Relaxed structures from a DFT study of atomic O adsorbed on Mo(110) precovered with 1.1 PhMe per nm²

They can include metastable forms and reference structures, such as a clean host or a free molecule. Learned potentials proposed many of the starting structures, and made any amorphous part.

A slab (C14H16Mo100O), relaxed in rev-vdW-DF2 with the first 50 atoms held:
131
Lattice="13.6343 0 0 -4.5448 12.8545 0 0 0 25" pbc="T T F"
Mo 0 0 6
Mo 2.727 0 6
Mo 5.454 0 6
Mo 8.181 0 6
Mo 10.907 0 6
Mo -0.909 2.571 6
Mo 1.818 2.571 6
Mo 4.545 2.571 6
Mo 7.272 2.571 6
Mo 9.998 2.571 6
Mo -1.818 5.142 6
Mo 0.909 5.142 6
Mo 3.636 5.142 6
Mo 6.363 5.142 6
Mo 9.089 5.142 6
Mo -2.727 7.713 6
Mo 0 7.713 6
Mo 2.727 7.713 6
Mo 5.454 7.713 6
Mo 8.181 7.713 6
Mo -3.636 10.284 6
Mo -0.909 10.284 6
Mo 1.818 10.284 6
Mo 4.545 10.284 6
Mo 7.272 10.284 6
Mo 0.909 1.286 8.226
Mo 3.636 1.286 8.226
Mo 6.363 1.286 8.226
Mo 9.089 1.286 8.226
Mo 11.816 1.286 8.226
Mo 0 3.856 8.226
Mo 2.727 3.856 8.226
Mo 5.454 3.856 8.226
Mo 8.181 3.856 8.226
Mo 10.907 3.856 8.226
Mo -0.909 6.427 8.226
Mo 1.818 6.427 8.226
Mo 4.545 6.427 8.226
Mo 7.272 6.427 8.226
Mo 9.999 6.427 8.226
Mo -1.818 8.998 8.226
Mo 0.909 8.998 8.226
Mo 3.636 8.998 8.226
Mo 6.363 8.998 8.226
Mo 9.089 8.998 8.226
Mo -2.727 11.569 8.226
Mo 0 11.569 8.226
Mo 2.727 11.569 8.226
Mo 5.454 11.569 8.226
Mo 8.181 11.569 8.226
Mo 7.275 2.566 10.437
Mo 0.921 5.131 10.435
Mo 9.092 5.141 10.432
Mo -2.727 7.72 10.436
Mo -3.62 10.284 10.45
Mo -0.913 10.3 10.435
Mo 4.561 10.282 10.439
Mo 0.901 12.845 10.444
Mo 9.084 12.852 10.449
Mo 2.719 0.006 10.468
Mo 10.887 0.011 10.459
Mo -0.902 2.564 10.45
Mo 1.82 2.569 10.455
Mo 4.553 2.564 10.468
Mo 9.995 2.589 10.456
Mo 3.626 5.143 10.456
Mo 6.374 5.14 10.47
Mo 11.814 5.142 10.476
Mo -0.003 7.715 10.48
Mo 2.727 7.712 10.476
Mo 5.451 7.724 10.461
Mo 8.189 7.691 10.456
Mo 1.828 10.279 10.479
Mo 7.297 10.27 10.463
Mo 3.616 12.848 10.455
Mo 0.91 1.297 12.609
Mo 3.624 1.287 12.587
Mo 11.85 1.269 12.587
Mo 10.948 3.811 12.578
Mo 0.033 3.86 12.601
Mo 2.725 3.87 12.604
Mo 5.425 3.882 12.613
Mo -0.861 6.36 12.589
Mo 4.633 6.364 12.599
Mo 7.266 6.456 12.593
Mo 6.319 9.011 12.591
Mo 0.861 9.053 12.607
Mo 5.458 11.529 12.58
Mo -2.754 11.582 12.585
Mo -0.008 11.576 12.57
Mo 2.756 11.567 12.57
Mo 8.17 11.584 12.585
Mo 6.376 1.294 12.684
Mo 9.12 1.252 12.737
Mo 8.196 3.832 12.658
Mo 1.841 6.433 12.673
Mo 10.003 6.446 12.662
Mo -1.833 8.996 12.677
Mo 3.64 8.963 12.678
Mo 9.072 9.019 12.747
O 2.195 8.085 13.838
C 6.635 3.076 14.623
C -2.089 7.172 14.604
C 7.64 0.823 14.836
C 9.095 2.836 14.793
C 7.94 3.693 14.842
C 10.239 6.566 14.838
C 9.088 7.435 14.783
C -3.071 9.436 14.839
C 8.994 1.376 14.915
C 6.468 1.649 14.869
H 5.761 3.711 14.896
H -1.22 6.527 14.866
C -1.903 8.598 14.857
C 9.204 8.894 14.919
H 10.053 3.259 15.127
H 8.128 7.019 15.125
H -2.955 10.467 15.196
H 2.99 12.64 15.182
H 5.554 1.278 15.338
H 8.004 4.666 15.333
H 10.169 5.598 15.339
H -0.992 8.951 15.344
H 11.032 1.014 15.565
H 7.172 9.271 15.58
H 8.228 10.702 15.611
H 5.446 12.428 15.591
C 10.009 0.66 15.776
C 8.199 9.614 15.789
H 9.799 0.831 16.85
H 8.411 9.435 16.861

A slab (C14H16Mo100O), relaxed in rev-vdW-DF2 with the first 50 atoms held:
131
Lattice="13.6343 0 0 -4.5448 12.8545 0 0 0 25" pbc="T T F"
Mo 0 0 6
Mo 2.727 0 6
Mo 5.454 0 6
Mo 8.181 0 6
Mo 10.907 0 6
Mo -0.909 2.571 6
Mo 1.818 2.571 6
Mo 4.545 2.571 6
Mo 7.272 2.571 6
Mo 9.998 2.571 6
Mo -1.818 5.142 6
Mo 0.909 5.142 6
Mo 3.636 5.142 6
Mo 6.363 5.142 6
Mo 9.089 5.142 6
Mo -2.727 7.713 6
Mo 0 7.713 6
Mo 2.727 7.713 6
Mo 5.454 7.713 6
Mo 8.181 7.713 6
Mo -3.636 10.284 6
Mo -0.909 10.284 6
Mo 1.818 10.284 6
Mo 4.545 10.284 6
Mo 7.272 10.284 6
Mo 0.909 1.286 8.226
Mo 3.636 1.286 8.226
Mo 6.363 1.286 8.226
Mo 9.089 1.286 8.226
Mo 11.816 1.286 8.226
Mo 0 3.856 8.226
Mo 2.727 3.856 8.226
Mo 5.454 3.856 8.226
Mo 8.181 3.856 8.226
Mo 10.907 3.856 8.226
Mo -0.909 6.427 8.226
Mo 1.818 6.427 8.226
Mo 4.545 6.427 8.226
Mo 7.272 6.427 8.226
Mo 9.999 6.427 8.226
Mo -1.818 8.998 8.226
Mo 0.909 8.998 8.226
Mo 3.636 8.998 8.226
Mo 6.363 8.998 8.226
Mo 9.089 8.998 8.226
Mo -2.727 11.569 8.226
Mo 0 11.569 8.226
Mo 2.727 11.569 8.226
Mo 5.454 11.569 8.226
Mo 8.181 11.569 8.226
Mo -0.902 2.565 10.444
Mo 1.815 2.573 10.447
Mo 7.275 2.569 10.431
Mo 0.915 5.132 10.443
Mo 9.091 5.144 10.438
Mo -2.722 7.725 10.441
Mo -0.923 10.279 10.434
Mo 4.533 10.291 10.45
Mo 7.268 10.281 10.446
Mo 0.908 12.846 10.436
Mo 6.369 12.849 10.45
Mo 0 0.002 10.456
Mo 8.177 0.02 10.452
Mo 4.554 2.566 10.477
Mo 9.995 2.572 10.479
Mo -1.82 5.147 10.472
Mo 3.626 5.144 10.459
Mo 6.372 5.118 10.45
Mo 0.008 7.703 10.477
Mo 2.732 7.715 10.466
Mo 5.473 7.709 10.463
Mo 8.201 7.711 10.454
Mo 1.804 10.279 10.47
Mo 9.991 10.289 10.468
Mo -1.813 12.85 10.469
Mo 9.134 1.245 12.578
Mo 0.908 1.292 12.601
Mo 3.59 1.329 12.609
Mo 11.83 1.282 12.61
Mo 10.975 3.808 12.611
Mo 0.026 3.872 12.6
Mo 2.722 3.871 12.605
Mo 5.447 3.87 12.589
Mo -0.899 6.419 12.568
Mo 4.614 6.38 12.566
Mo -1.829 9.001 12.572
Mo 0.852 9.02 12.607
Mo 6.338 9.011 12.581
Mo 9.069 9.003 12.584
Mo 5.482 11.529 12.583
Mo -2.746 11.572 12.588
Mo 8.177 11.574 12.605
Mo 6.36 1.263 12.666
Mo 8.188 3.869 12.66
Mo 1.839 6.421 12.678
Mo 9.986 6.414 12.683
Mo 3.648 8.952 12.654
Mo 0.01 11.568 12.676
Mo 2.777 11.566 12.715
Mo 7.267 6.433 12.751
O 2.207 8.078 13.833
C 4.831 0.536 14.617
C 9.771 4.642 14.616
C 7.287 0.27 14.772
C 6.14 1.14 14.844
C 8.474 4.008 14.841
C 7.311 4.856 14.809
C 1.271 11.127 14.849
H 3.961 1.177 14.888
H 10.655 4.017 14.879
C 9.924 6.069 14.868
C 7.397 6.315 14.932
C 8.743 6.885 14.851
C 2.63 11.666 14.905
C 0.109 11.964 14.862
H 8.252 0.685 15.102
H 6.359 4.423 15.148
H 8.841 7.921 15.199
H 1.156 10.095 15.201
H 6.216 2.105 15.348
H 8.427 3.036 15.336
H 10.84 6.45 15.323
H -0.813 11.601 15.321
H 4.671 11.295 15.545
H 5.35 6.656 15.569
H 6.372 8.111 15.593
H 3.615 9.862 15.612
C 6.367 7.024 15.783
C 3.647 10.952 15.77
H 3.447 11.147 16.841
H 6.572 6.861 16.859

A slab (C14H16Mo100O), relaxed in rev-vdW-DF2 with the first 50 atoms held:
131
Lattice="13.6343 0 0 -4.5448 12.8545 0 0 0 25" pbc="T T F"
Mo 0 0 6
Mo 2.727 0 6
Mo 5.454 0 6
Mo 8.181 0 6
Mo 10.907 0 6
Mo -0.909 2.571 6
Mo 1.818 2.571 6
Mo 4.545 2.571 6
Mo 7.272 2.571 6
Mo 9.998 2.571 6
Mo -1.818 5.142 6
Mo 0.909 5.142 6
Mo 3.636 5.142 6
Mo 6.363 5.142 6
Mo 9.089 5.142 6
Mo -2.727 7.713 6
Mo 0 7.713 6
Mo 2.727 7.713 6
Mo 5.454 7.713 6
Mo 8.181 7.713 6
Mo -3.636 10.284 6
Mo -0.909 10.284 6
Mo 1.818 10.284 6
Mo 4.545 10.284 6
Mo 7.272 10.284 6
Mo 0.909 1.286 8.226
Mo 3.636 1.286 8.226
Mo 6.363 1.286 8.226
Mo 9.089 1.286 8.226
Mo 11.816 1.286 8.226
Mo 0 3.856 8.226
Mo 2.727 3.856 8.226
Mo 5.454 3.856 8.226
Mo 8.181 3.856 8.226
Mo 10.907 3.856 8.226
Mo -0.909 6.427 8.226
Mo 1.818 6.427 8.226
Mo 4.545 6.427 8.226
Mo 7.272 6.427 8.226
Mo 9.999 6.427 8.226
Mo -1.818 8.998 8.226
Mo 0.909 8.998 8.226
Mo 3.636 8.998 8.226
Mo 6.363 8.998 8.226
Mo 9.089 8.998 8.226
Mo -2.727 11.569 8.226
Mo 0 11.569 8.226
Mo 2.727 11.569 8.226
Mo 5.454 11.569 8.226
Mo 8.181 11.569 8.226
Mo -0.896 2.56 10.445
Mo 1.818 2.574 10.448
Mo 7.28 2.566 10.437
Mo 0.911 5.139 10.444
Mo 9.102 5.144 10.437
Mo -2.724 7.714 10.439
Mo -0.914 10.291 10.436
Mo 4.566 10.277 10.447
Mo 7.285 10.277 10.448
Mo 0.902 12.841 10.442
Mo 9.081 12.853 10.439
Mo 2.718 0.006 10.461
Mo 10.891 0.008 10.465
Mo 4.553 2.565 10.465
Mo 9.997 2.584 10.46
Mo 3.625 5.142 10.451
Mo 6.378 5.138 10.467
Mo 11.808 5.138 10.471
Mo -0.001 7.719 10.48
Mo 2.735 7.709 10.469
Mo 5.451 7.722 10.453
Mo 8.193 7.698 10.469
Mo -3.625 10.278 10.463
Mo 1.834 10.28 10.479
Mo 3.618 12.846 10.459
Mo 0.908 1.294 12.611
Mo 3.62 1.293 12.577
Mo 11.855 1.261 12.591
Mo 10.953 3.79 12.56
Mo 0.04 3.852 12.59
Mo 2.729 3.862 12.608
Mo 5.408 3.863 12.611
Mo -0.887 6.384 12.63
Mo 4.632 6.361 12.599
Mo 7.243 6.421 12.57
Mo 6.342 8.987 12.598
Mo 9.085 9.016 12.648
Mo 0.889 9.067 12.582
Mo 5.467 11.518 12.584
Mo -2.747 11.621 12.562
Mo -0.006 11.588 12.567
Mo 2.764 11.569 12.569
Mo 8.182 11.568 12.588
Mo 6.373 1.289 12.688
Mo 9.123 1.258 12.743
Mo 8.189 3.823 12.66
Mo 1.861 6.427 12.656
Mo 9.997 6.42 12.698
Mo -1.804 9.009 12.719
Mo 3.652 8.955 12.676
O 2.182 8.087 13.83
C 6.567 2.992 14.622
C -1.251 7.591 14.736
C 7.635 0.77 14.828
C 9.034 2.821 14.82
C 7.856 3.644 14.841
C -2.099 6.4 14.754
C 9.516 7.83 14.763
C 10.367 9.02 14.767
C 8.973 1.359 14.923
C 6.44 1.565 14.876
H 5.677 3.603 14.893
C 10.11 6.525 14.915
C -1.833 8.906 14.935
H -1.649 5.468 15.109
H -0.221 7.478 15.091
H 8.49 7.944 15.125
H 9.922 9.948 15.14
H 9.975 3.271 15.168
H 3.012 12.58 15.162
H 5.534 1.163 15.333
H 7.873 4.619 15.332
H 9.564 5.744 15.443
H 11.018 1.041 15.579
H -0.024 9.897 15.591
H -1.47 10.938 15.585
H 5.469 12.43 15.59
C 10.003 0.661 15.782
C -1.108 9.918 15.788
H 9.784 0.819 16.856
H -1.267 9.702 16.861

A slab (C14H16Mo100O), relaxed in rev-vdW-DF2 with the first 50 atoms held:
131
Lattice="13.6343 0 0 -4.5448 12.8545 0 0 0 25" pbc="T T F"
Mo 0 0 6
Mo 2.727 0 6
Mo 5.454 0 6
Mo 8.181 0 6
Mo 10.907 0 6
Mo -0.909 2.571 6
Mo 1.818 2.571 6
Mo 4.545 2.571 6
Mo 7.272 2.571 6
Mo 9.998 2.571 6
Mo -1.818 5.142 6
Mo 0.909 5.142 6
Mo 3.636 5.142 6
Mo 6.363 5.142 6
Mo 9.089 5.142 6
Mo -2.727 7.713 6
Mo 0 7.713 6
Mo 2.727 7.713 6
Mo 5.454 7.713 6
Mo 8.181 7.713 6
Mo -3.636 10.284 6
Mo -0.909 10.284 6
Mo 1.818 10.284 6
Mo 4.545 10.284 6
Mo 7.272 10.284 6
Mo 0.909 1.286 8.226
Mo 3.636 1.286 8.226
Mo 6.363 1.286 8.226
Mo 9.089 1.286 8.226
Mo 11.816 1.286 8.226
Mo 0 3.856 8.226
Mo 2.727 3.856 8.226
Mo 5.454 3.856 8.226
Mo 8.181 3.856 8.226
Mo 10.907 3.856 8.226
Mo -0.909 6.427 8.226
Mo 1.818 6.427 8.226
Mo 4.545 6.427 8.226
Mo 7.272 6.427 8.226
Mo 9.999 6.427 8.226
Mo -1.818 8.998 8.226
Mo 0.909 8.998 8.226
Mo 3.636 8.998 8.226
Mo 6.363 8.998 8.226
Mo 9.089 8.998 8.226
Mo -2.727 11.569 8.226
Mo 0 11.569 8.226
Mo 2.727 11.569 8.226
Mo 5.454 11.569 8.226
Mo 8.181 11.569 8.226
Mo 2.744 0.002 10.45
Mo 5.455 0.013 10.441
Mo 10.905 0.01 10.435
Mo 1.81 2.57 10.446
Mo 7.263 2.563 10.445
Mo 9.092 5.136 10.44
Mo -2.726 7.712 10.435
Mo 2.721 7.714 10.436
Mo -0.912 10.289 10.437
Mo 8.191 0.001 10.478
Mo 4.536 2.577 10.467
Mo 9.977 2.574 10.452
Mo 12.702 2.583 10.46
Mo 0.914 5.139 10.45
Mo 3.636 5.149 10.455
Mo 6.371 5.139 10.465
Mo -1.823 5.163 10.459
Mo -0.01 7.714 10.479
Mo 5.446 7.721 10.457
Mo 8.199 7.704 10.465
Mo 1.809 10.281 10.478
Mo 4.54 10.286 10.474
Mo 7.261 10.289 10.462
Mo 10.003 10.261 10.453
Mo -4.529 12.84 10.461
Mo 0.89 1.306 12.584
Mo 3.601 1.305 12.584
Mo 6.341 1.305 12.579
Mo 9.113 1.266 12.587
Mo 11.806 1.261 12.579
Mo 0.033 3.837 12.588
Mo 2.717 3.87 12.607
Mo 5.436 3.858 12.59
Mo -0.873 6.395 12.581
Mo 1.831 6.442 12.601
Mo 4.536 6.412 12.582
Mo 7.231 6.464 12.605
Mo 0.976 8.96 12.614
Mo 6.415 8.959 12.632
Mo 9.07 9.036 12.585
Mo 2.648 11.644 12.575
Mo 8.156 11.593 12.565
Mo 10.93 3.83 12.742
Mo 8.183 3.856 12.68
Mo 10.003 6.4 12.664
Mo -1.821 9.021 12.657
Mo 3.631 9.023 12.671
Mo -2.755 11.593 12.748
Mo -0.038 11.57 12.688
Mo 5.431 11.56 12.679
O 5.061 9.916 13.841
C 8.441 5.644 14.617
C -0.26 9.79 14.614
C 9.438 3.386 14.832
C 10.897 5.395 14.812
C 9.745 6.256 14.849
C -1.558 9.157 14.835
C -2.722 10.006 14.786
C 10.793 3.937 14.921
C 8.267 4.217 14.862
H 7.566 6.281 14.883
H 0.622 9.162 14.879
C -0.107 11.215 14.875
C -2.634 11.466 14.924
C -1.285 12.031 14.858
H -1.779 5.816 15.147
H 9.957 9.573 15.12
H 3.357 0.213 15.207
H 9.328 2.35 15.178
H 7.353 3.852 15.334
H 9.81 7.233 15.334
H -1.61 8.187 15.335
H 0.808 11.593 15.335
H 0.9 0.404 15.607
H 11.78 2.125 15.586
H -0.806 3.561 15.576
H 8.953 11.815 15.555
C 11.803 3.21 15.78
C -3.662 12.17 15.781
H 11.589 3.374 16.854
H -3.463 11.988 16.855
